Computed values

Within PBE+rVV10L+U, a sheet of CrBr2Cl (remark: doubtful: it includes the strain energy of another functional's geometry) is found to have an energy of mixing from CrBr3 and CrCl3 as such sheets of 2.711 meV/atom.

Within GGA-PBEsol, an atomically thin sheet of Br3Cl3Cr2 (remark: doubtful: the cell and its end members may not have kept one structure) is found to have an energy of mixing from CrBr3 and CrCl3 as such sheets of 3.700 meV/atom.